Relaxed structures from a DFT study of Cd on Ga's site at the threading edge (a-type) dislocation in GaN (P63mc)

They can include metastable forms and reference structures, such as a clean host or a free molecule. Learned potentials proposed many of the starting structures, and made any amorphous part.

The defect in the dipole's cell (CdGa339N340, charge +1), relaxed in r2SCAN:
680
Lattice="27.1075 0 -0.0001 1.6682 27.6389 -0.0003 0 0 10.3674" pbc="T T T"
Ga 19.482 0.175 0.013
Ga 22.851 0.232 0.008
Ga 16.109 0.285 0.009
Ga 26.249 0.385 0.004
Ga 12.707 0.485 0.005
Ga 2.546 0.558 0.002
Ga 5.942 0.698 0.002
Ga 9.308 0.671 0.003
Ga 17.841 2.929 0.001
Ga 21.155 2.902 0
Ga 14.495 3.059 -0.001
Ga 7.633 3.458 0
Ga 26.899 19.93 0.002
Ga 15.413 19.952 0.005
Ga 2.89 20.079 0.001
Ga 12.326 20.096 0.002
Ga 6.035 20.163 -0.001
Ga 9.19 20.169 0
Ga 24.769 22.526 0.006
Ga 17.523 22.559 0.009
Ga 28.141 22.719 0.003
Ga 14.166 22.762 0.004
Ga 4.34 22.85 0.001
Ga 7.615 22.906 0.001
Ga 10.88 22.877 0.002
Ga 19.371 25.129 0.007
Ga 22.913 25.102 0.007
Ga 15.977 25.345 0.012
Ga 26.314 25.283 0.011
Ga 2.594 25.461 0.004
Ga 12.605 25.535 0.005
Ga 5.951 25.591 0.002
Ga 9.276 25.62 0.003
N 21.155 19.732 1.746
N 18.028 8.43 1.942
N 21.158 8.386 1.941
N 24.293 8.436 1.941
N 14.934 8.563 1.943
N 27.399 8.58 1.94
N 3.317 8.798 1.931
N 11.914 8.774 1.934
N 6.134 9.192 1.882
N 9.095 9.17 1.885
N 19.628 11.188 1.93
N 22.69 11.188 1.929
N 16.593 11.316 1.934
N 25.731 11.318 1.932
N 1.623 11.534 1.931
N 13.599 11.524 1.934
N 4.56 11.825 1.917
N 10.668 11.811 1.919
N 7.618 11.937 1.913
N 21.158 13.95 1.913
N 18.157 14.063 1.923
N 24.162 14.055 1.921
N 15.176 14.28 1.932
N 27.147 14.277 1.93
N 3.019 14.518 1.93
N 12.202 14.514 1.932
N 6.071 14.653 1.928
N 9.158 14.652 1.929
N 19.705 16.798 1.899
N 22.61 16.786 1.897
N 16.745 17.028 1.928
N 25.572 17.012 1.925
N 1.458 17.236 1.937
N 13.757 17.245 1.939
N 4.516 17.378 1.937
N 7.613 17.427 1.938
N 10.708 17.382 1.939
N 23.935 19.73 1.922
N 18.376 19.75 1.928
N 26.909 19.939 1.942
N 15.404 19.964 1.946
N 2.893 20.081 1.944
N 12.322 20.101 1.947
N 6.035 20.162 1.946
N 9.189 20.169 1.947
N 21.155 21.273 1.916
N 23.061 25.135 1.927
N 19.224 25.167 1.928
N 19.482 0.133 1.983
N 22.868 0.224 1.973
N 16.093 0.278 1.975
N 26.252 0.353 1.966
N 2.544 0.525 1.966
N 12.707 0.456 1.971
N 9.309 0.649 1.973
N 5.942 0.675 1.972
N 17.842 2.907 1.965
N 21.153 2.88 1.964
N 14.492 3.04 1.966
N 24.492 2.956 1.962
N 0.755 3.09 1.962
N 11.093 3.237 1.97
N 4.17 3.276 1.967
N 7.634 3.448 1.982
N 19.529 5.623 1.954
N 22.785 5.631 1.954
N 16.268 5.694 1.957
N 26.069 5.722 1.954
N 12.963 5.85 1.961
N 2.287 5.881 1.958
N 9.559 6.12 1.972
N 5.704 6.151 1.97
N 17.502 22.538 1.977
N 24.796 22.505 1.972
N 14.157 22.745 1.964
N 28.152 22.698 1.961
N 4.342 22.833 1.958
N 7.614 22.892 1.957
N 10.878 22.863 1.96
N 15.952 25.319 1.976
N 26.341 25.254 1.973
N 2.598 25.431 1.965
N 12.601 25.512 1.969
N 5.95 25.567 1.964
N 9.275 25.6 1.966
Ga 19.715 18.592 2.55
Ga 22.595 18.578 2.548
Ga 19.491 2.002 2.595
Ga 16.137 2.12 2.597
Ga 22.84 2.064 2.596
Ga 26.207 2.191 2.594
Ga 12.753 2.303 2.597
Ga 2.499 2.365 2.595
Ga 5.927 2.535 2.599
Ga 9.331 2.51 2.599
Ga 21.156 4.726 2.59
Ga 17.882 4.754 2.59
Ga 24.449 4.794 2.589
Ga 0.663 4.925 2.589
Ga 14.577 4.879 2.591
Ga 4.057 5.114 2.594
Ga 11.202 5.078 2.596
Ga 7.643 5.314 2.634
Ga 16.434 7.534 2.589
Ga 19.578 7.463 2.588
Ga 22.741 7.471 2.587
Ga 25.897 7.558 2.587
Ga 1.898 7.702 2.588
Ga 13.333 7.676 2.59
Ga 4.91 7.91 2.588
Ga 10.319 7.886 2.59
Ga 21.159 10.217 2.584
Ga 18.072 10.264 2.585
Ga 24.25 10.269 2.584
Ga 15.026 10.404 2.586
Ga 27.303 10.417 2.584
Ga 3.195 10.635 2.582
Ga 12.031 10.616 2.583
Ga 6.113 10.979 2.581
Ga 9.113 10.963 2.582
Ga 19.626 13.006 2.578
Ga 22.69 13.006 2.578
Ga 16.598 13.149 2.581
Ga 25.724 13.148 2.579
Ga 1.607 13.372 2.581
Ga 13.613 13.365 2.583
Ga 4.58 13.634 2.584
Ga 10.644 13.623 2.585
Ga 7.615 13.734 2.584
Ga 21.155 15.744 2.571
Ga 18.142 15.882 2.571
Ga 24.174 15.871 2.57
Ga 15.178 16.117 2.584
Ga 27.143 16.111 2.581
Ga 3.028 16.342 2.586
Ga 12.191 16.34 2.588
Ga 6.077 16.47 2.587
Ga 9.149 16.469 2.588
Ga 25.501 18.835 2.59
Ga 16.81 18.854 2.594
Ga 1.395 19.066 2.59
Ga 13.816 19.078 2.592
Ga 4.487 19.205 2.589
Ga 10.735 19.21 2.59
Ga 7.614 19.254 2.589
Ga 19.011 21.449 2.638
Ga 23.286 21.426 2.639
Ga 26.562 21.741 2.592
Ga 15.739 21.772 2.594
Ga 2.737 21.904 2.589
Ga 12.476 21.927 2.591
Ga 5.994 21.992 2.589
Ga 9.235 22 2.59
Cd 21.136 24.339 2.593
Ga 17.59 24.392 2.608
Ga 24.694 24.352 2.606
Ga 28.066 24.529 2.597
Ga 14.232 24.584 2.599
Ga 4.304 24.667 2.593
Ga 7.617 24.73 2.593
Ga 10.916 24.702 2.594
Ga 19.407 26.983 2.598
Ga 22.882 26.953 2.598
Ga 26.261 27.097 2.596
Ga 16.028 27.168 2.598
Ga 2.55 27.267 2.595
Ga 5.938 27.412 2.594
Ga 9.287 27.449 2.595
Ga 12.638 27.36 2.597
Ga 7.608 8.451 2.712
N 21.158 4.739 4.548
N 17.884 4.767 4.549
N 24.443 4.806 4.547
N 0.655 4.945 4.548
N 16.441 7.528 4.534
N 19.58 7.463 4.535
N 22.739 7.472 4.534
N 25.888 7.554 4.532
N 1.878 7.691 4.527
N 13.353 7.661 4.53
N 4.873 7.883 4.516
N 10.354 7.858 4.52
N 7.606 8.156 4.505
N 21.159 10.209 4.525
N 18.066 10.25 4.526
N 24.255 10.258 4.525
N 15.018 10.383 4.527
N 27.311 10.397 4.525
N 3.203 10.616 4.521
N 12.022 10.595 4.524
N 6.127 10.937 4.498
N 9.098 10.919 4.501
N 19.617 12.989 4.514
N 22.697 12.989 4.513
N 16.578 13.122 4.519
N 25.744 13.122 4.517
N 13.598 13.345 4.526
N 1.622 13.353 4.523
N 4.595 13.612 4.516
N 10.629 13.6 4.518
N 7.614 13.714 4.513
N 21.154 15.714 4.492
N 18.114 15.839 4.5
N 24.202 15.828 4.498
N 15.172 16.102 4.527
N 27.15 16.096 4.524
N 3.037 16.327 4.526
N 12.183 16.324 4.528
N 6.08 16.458 4.526
N 9.145 16.456 4.527
N 19.699 18.51 4.455
N 22.617 18.489 4.451
N 25.47 18.831 4.527
N 16.846 18.852 4.532
N 1.382 19.057 4.536
N 13.83 19.067 4.539
N 4.483 19.2 4.537
N 7.614 19.25 4.537
N 10.741 19.204 4.538
N 5.991 22.001 4.548
N 9.24 22.008 4.549
N 19.492 2.025 4.559
N 16.145 2.126 4.562
N 22.832 2.071 4.559
N 26.203 2.217 4.555
N 12.755 2.326 4.562
N 2.498 2.395 4.559
N 9.33 2.531 4.57
N 5.928 2.557 4.569
N 14.585 4.891 4.551
N 4.05 5.139 4.557
N 11.208 5.1 4.56
N 7.639 5.324 4.592
N 19.151 21.52 4.591
N 23.147 21.487 4.588
N 15.779 21.782 4.563
N 26.521 21.754 4.56
N 2.722 21.915 4.552
N 12.492 21.934 4.554
N 17.647 24.4 4.584
N 24.634 24.362 4.582
N 14.252 24.601 4.565
N 28.045 24.551 4.561
N 4.299 24.689 4.556
N 7.619 24.747 4.555
N 10.922 24.718 4.558
N 22.839 26.943 4.575
N 19.448 26.972 4.576
N 26.249 27.12 4.561
N 16.037 27.189 4.565
N 2.547 27.296 4.559
N 5.939 27.437 4.56
N 12.64 27.382 4.564
N 9.288 27.47 4.562
N 21.134 24.164 4.773
Ga 19.482 0.176 5.186
Ga 22.849 0.227 5.19
Ga 16.111 0.281 5.191
Ga 26.249 0.385 5.188
Ga 12.708 0.485 5.189
Ga 2.546 0.558 5.186
Ga 5.942 0.698 5.186
Ga 9.309 0.671 5.187
Ga 17.842 2.929 5.184
Ga 21.155 2.902 5.184
Ga 24.488 2.974 5.183
Ga 0.754 3.119 5.181
Ga 14.495 3.058 5.184
Ga 4.17 3.31 5.181
Ga 11.092 3.267 5.183
Ga 7.633 3.458 5.184
Ga 19.531 5.63 5.178
Ga 22.785 5.64 5.177
Ga 16.272 5.701 5.176
Ga 26.064 5.73 5.175
Ga 2.28 5.892 5.17
Ga 12.97 5.856 5.172
Ga 9.556 6.143 5.168
Ga 5.707 6.179 5.167
Ga 18.028 8.417 5.177
Ga 21.158 8.376 5.176
Ga 24.294 8.425 5.175
Ga 14.936 8.544 5.178
Ga 27.397 8.561 5.176
Ga 11.921 8.749 5.177
Ga 3.309 8.775 5.175
Ga 6.164 9.135 5.153
Ga 9.061 9.112 5.156
Ga 19.622 11.163 5.174
Ga 22.696 11.163 5.173
Ga 16.578 11.287 5.175
Ga 25.746 11.289 5.173
Ga 1.636 11.509 5.173
Ga 13.586 11.498 5.175
Ga 4.58 11.796 5.17
Ga 10.645 11.78 5.171
Ga 7.617 11.911 5.168
Ga 21.157 13.905 5.169
Ga 18.13 14.014 5.17
Ga 24.189 14.007 5.168
Ga 15.155 14.253 5.175
Ga 27.168 14.251 5.173
Ga 3.04 14.495 5.175
Ga 12.181 14.49 5.177
Ga 6.079 14.637 5.175
Ga 9.149 14.635 5.176
Ga 19.662 16.691 5.154
Ga 22.655 16.677 5.152
Ga 16.731 17.005 5.179
Ga 25.587 16.99 5.177
Ga 1.472 17.217 5.18
Ga 13.743 17.225 5.182
Ga 4.523 17.366 5.181
Ga 7.613 17.418 5.18
Ga 10.7 17.369 5.182
Ga 18.423 19.745 5.19
Ga 23.893 19.724 5.185
Ga 26.895 19.931 5.187
Ga 15.418 19.954 5.19
Ga 2.888 20.08 5.185
Ga 12.328 20.096 5.187
Ga 6.035 20.163 5.183
Ga 9.191 20.169 5.184
Ga 24.773 22.535 5.21
Ga 17.514 22.572 5.213
Ga 28.143 22.72 5.19
Ga 14.164 22.764 5.192
Ga 4.341 22.851 5.186
Ga 7.615 22.906 5.185
Ga 10.88 22.877 5.186
Ga 19.418 25.119 5.241
Ga 22.863 25.09 5.24
Ga 15.983 25.349 5.198
Ga 26.307 25.287 5.197
Ga 2.592 25.462 5.19
Ga 12.607 25.535 5.19
Ga 5.95 25.591 5.186
Ga 9.276 25.62 5.187
Ga 21.165 19.219 5.332
Ga 21.104 22.33 5.302
N 17.842 2.908 7.149
N 21.153 2.88 7.147
N 24.485 2.946 7.146
N 0.752 3.086 7.146
N 19.529 5.62 7.138
N 22.785 5.629 7.137
N 16.267 5.692 7.14
N 26.067 5.717 7.138
N 12.964 5.845 7.145
N 2.286 5.878 7.142
N 18.027 8.425 7.126
N 21.158 8.381 7.125
N 24.294 8.431 7.124
N 14.932 8.559 7.126
N 27.401 8.574 7.123
N 3.317 8.797 7.114
N 11.914 8.773 7.118
N 6.134 9.192 7.065
N 9.095 9.169 7.069
N 19.626 11.177 7.113
N 22.692 11.176 7.113
N 16.587 11.305 7.117
N 25.737 11.306 7.115
N 1.624 11.533 7.115
N 13.598 11.523 7.118
N 4.56 11.825 7.1
N 10.667 11.811 7.103
N 7.618 11.937 7.097
N 21.158 13.922 7.098
N 18.143 14.033 7.104
N 24.177 14.023 7.102
N 15.174 14.281 7.117
N 27.149 14.277 7.115
N 3.021 14.519 7.113
N 12.201 14.515 7.115
N 6.072 14.654 7.112
N 9.158 14.652 7.112
N 19.669 16.71 7.073
N 22.648 16.694 7.07
N 16.747 17.031 7.119
N 25.572 17.014 7.115
N 1.46 17.238 7.12
N 13.755 17.247 7.122
N 4.516 17.379 7.121
N 7.613 17.428 7.122
N 10.707 17.383 7.122
N 21.165 19.454 7.127
N 23.912 19.742 7.107
N 18.404 19.766 7.112
N 26.906 19.943 7.124
N 15.408 19.968 7.128
N 2.891 20.082 7.128
N 12.325 20.102 7.131
N 6.035 20.162 7.13
N 9.19 20.17 7.13
N 28.136 22.695 7.148
N 4.338 22.832 7.142
N 7.614 22.892 7.142
N 10.882 22.863 7.144
N 2.586 25.428 7.15
N 5.947 25.566 7.149
N 16.118 0.249 7.158
N 19.482 0.154 7.155
N 22.843 0.196 7.156
N 26.242 0.346 7.151
N 12.716 0.449 7.156
N 2.541 0.522 7.151
N 9.312 0.646 7.157
N 5.942 0.673 7.156
N 14.498 3.03 7.15
N 11.095 3.233 7.154
N 4.17 3.274 7.151
N 7.634 3.446 7.166
N 5.704 6.15 7.154
N 9.559 6.119 7.156
N 17.538 22.53 7.171
N 24.752 22.494 7.168
N 14.171 22.743 7.151
N 19.426 25.092 7.218
N 22.858 25.065 7.216
N 26.298 25.247 7.157
N 15.994 25.312 7.16
N 12.613 25.509 7.154
N 9.278 25.598 7.15
N 21.127 22.274 7.253
Ga 21.155 15.721 7.744
Ga 19.684 18.502 7.726
Ga 22.633 18.482 7.724
Ga 19.491 2.01 7.78
Ga 22.831 2.048 7.777
Ga 16.146 2.104 7.778
Ga 26.203 2.185 7.778
Ga 12.757 2.297 7.781
Ga 2.498 2.362 7.779
Ga 5.927 2.534 7.782
Ga 9.333 2.508 7.783
Ga 21.158 4.725 7.774
Ga 17.881 4.754 7.774
Ga 24.446 4.787 7.773
Ga 0.662 4.921 7.773
Ga 14.579 4.873 7.774
Ga 4.056 5.112 7.777
Ga 11.204 5.075 7.779
Ga 7.643 5.312 7.817
Ga 16.432 7.531 7.773
Ga 19.578 7.46 7.771
Ga 22.742 7.468 7.771
Ga 25.897 7.553 7.771
Ga 1.9 7.699 7.772
Ga 13.333 7.672 7.774
Ga 4.91 7.909 7.772
Ga 10.319 7.885 7.774
Ga 21.159 10.211 7.767
Ga 18.069 10.258 7.769
Ga 24.252 10.263 7.768
Ga 15.022 10.398 7.77
Ga 27.308 10.41 7.768
Ga 3.196 10.634 7.765
Ga 12.03 10.615 7.767
Ga 6.114 10.979 7.765
Ga 9.113 10.963 7.766
Ga 19.621 12.994 7.761
Ga 22.694 12.993 7.76
Ga 16.588 13.134 7.765
Ga 25.735 13.132 7.764
Ga 1.61 13.372 7.765
Ga 13.61 13.366 7.766
Ga 4.581 13.634 7.768
Ga 10.643 13.623 7.769
Ga 7.615 13.734 7.768
Ga 18.122 15.844 7.756
Ga 24.196 15.831 7.755
Ga 15.176 16.121 7.767
Ga 27.146 16.114 7.765
Ga 3.029 16.343 7.77
Ga 12.191 16.342 7.771
Ga 6.077 16.47 7.771
Ga 9.149 16.47 7.771
Ga 16.828 18.873 7.77
Ga 25.486 18.852 7.767
Ga 1.391 19.069 7.772
Ga 13.821 19.081 7.775
Ga 4.485 19.206 7.772
Ga 10.737 19.212 7.774
Ga 7.614 19.254 7.772
Ga 19.171 21.486 7.77
Ga 23.115 21.453 7.761
Ga 26.527 21.743 7.771
Ga 15.771 21.774 7.775
Ga 2.727 21.906 7.772
Ga 12.485 21.928 7.774
Ga 5.992 21.992 7.773
Ga 9.237 22 7.773
Ga 21.138 24.158 7.819
Ga 24.638 24.331 7.784
Ga 17.644 24.372 7.786
Ga 28.045 24.525 7.778
Ga 14.253 24.581 7.78
Ga 4.298 24.667 7.776
Ga 7.617 24.729 7.776
Ga 10.922 24.701 7.777
Ga 22.837 26.944 7.787
Ga 19.452 26.972 7.787
Ga 26.246 27.088 7.782
Ga 16.042 27.16 7.783
Ga 2.545 27.264 7.779
Ga 5.936 27.411 7.778
Ga 9.288 27.448 7.779
Ga 12.643 27.357 7.78
Ga 7.608 8.451 7.896
N 22.662 18.442 9.643
N 19.652 18.462 9.646
N 19.492 2.025 9.746
N 16.145 2.127 9.742
N 22.833 2.072 9.74
N 26.203 2.216 9.738
N 12.755 2.326 9.745
N 2.498 2.395 9.742
N 21.158 4.739 9.732
N 17.884 4.766 9.733
N 24.444 4.806 9.73
N 0.655 4.944 9.731
N 14.585 4.891 9.734
N 4.05 5.138 9.741
N 11.208 5.099 9.743
N 16.441 7.528 9.718
N 19.58 7.462 9.719
N 22.739 7.471 9.718
N 25.888 7.553 9.715
N 1.878 7.69 9.711
N 13.352 7.661 9.714
N 4.873 7.883 9.7
N 10.354 7.858 9.704
N 7.606 8.155 9.688
N 18.065 10.249 9.71
N 21.159 10.207 9.709
N 24.255 10.256 9.709
N 15.017 10.381 9.711
N 27.312 10.396 9.709
N 3.203 10.616 9.705
N 12.021 10.595 9.708
N 6.128 10.937 9.682
N 9.098 10.919 9.685
N 19.615 12.985 9.699
N 22.699 12.985 9.698
N 16.575 13.117 9.705
N 25.747 13.118 9.703
N 13.596 13.344 9.709
N 1.624 13.353 9.707
N 4.595 13.612 9.7
N 10.628 13.599 9.702
N 7.614 13.714 9.697
N 21.154 15.706 9.677
N 18.11 15.828 9.692
N 24.206 15.817 9.69
N 15.169 16.1 9.71
N 27.152 16.096 9.707
N 3.037 16.326 9.71
N 12.182 16.323 9.712
N 6.081 16.458 9.709
N 9.145 16.456 9.71
N 25.477 18.832 9.708
N 16.836 18.851 9.712
N 1.385 19.056 9.719
N 13.827 19.066 9.722
N 4.483 19.2 9.72
N 7.614 19.25 9.72
N 10.739 19.204 9.721
N 23.095 21.454 9.744
N 26.513 21.749 9.743
N 15.785 21.777 9.747
N 2.72 21.915 9.734
N 12.493 21.934 9.737
N 5.99 22.001 9.732
N 9.24 22.008 9.732
N 24.651 24.346 9.741
N 17.63 24.383 9.744
N 28.046 24.55 9.741
N 14.251 24.6 9.744
N 4.299 24.688 9.739
N 7.619 24.747 9.738
N 10.922 24.718 9.74
N 26.247 27.117 9.746
N 2.546 27.296 9.742
N 5.939 27.437 9.744
N 12.64 27.382 9.747
N 9.288 27.469 9.745
N 9.33 2.531 9.753
N 5.928 2.557 9.752
N 7.64 5.324 9.776
N 19.187 21.482 9.753
N 19.451 26.985 9.751
N 22.837 26.958 9.75
N 16.039 27.185 9.75
N 21.14 24.112 9.871
Ga 6.164 9.135 10.337
Ga 9.061 9.111 10.339
Ga 21.157 13.899 10.349
Ga 19.662 16.672 10.345
Ga 22.655 16.658 10.345
Ga 21.164 19.258 10.288
Ga 24.489 2.975 10.366
Ga 0.754 3.119 10.365
Ga 4.17 3.31 10.365
Ga 11.091 3.267 10.366
Ga 19.531 5.629 10.361
Ga 22.786 5.64 10.361
Ga 16.271 5.7 10.361
Ga 26.064 5.73 10.358
Ga 2.28 5.891 10.353
Ga 12.969 5.856 10.356
Ga 9.555 6.143 10.352
Ga 5.707 6.179 10.351
Ga 18.027 8.416 10.361
Ga 21.158 8.375 10.359
Ga 24.294 8.424 10.359
Ga 14.935 8.543 10.362
Ga 27.398 8.56 10.36
Ga 11.92 8.749 10.361
Ga 3.309 8.774 10.358
Ga 19.621 11.16 10.358
Ga 22.696 11.161 10.357
Ga 16.576 11.284 10.36
Ga 25.747 11.287 10.358
Ga 1.636 11.509 10.356
Ga 13.585 11.497 10.358
Ga 4.581 11.796 10.354
Ga 10.645 11.78 10.355
Ga 7.617 11.911 10.352
Ga 18.128 14.008 10.356
Ga 24.191 14 10.355
Ga 15.154 14.253 10.357
Ga 27.169 14.251 10.355
Ga 3.04 14.495 10.359
Ga 12.18 14.489 10.361
Ga 6.079 14.637 10.359
Ga 9.149 14.635 10.36
Ga 16.729 17.004 10.355
Ga 25.588 16.989 10.353
Ga 1.473 17.217 10.364
Ga 13.742 17.224 10.366
Ga 4.524 17.366 10.364
Ga 7.613 17.418 10.364
Ga 10.699 17.369 10.365
Ga 18.413 19.736 10.359
Ga 23.9 19.715 10.354
Ga 21.14 22.187 10.365
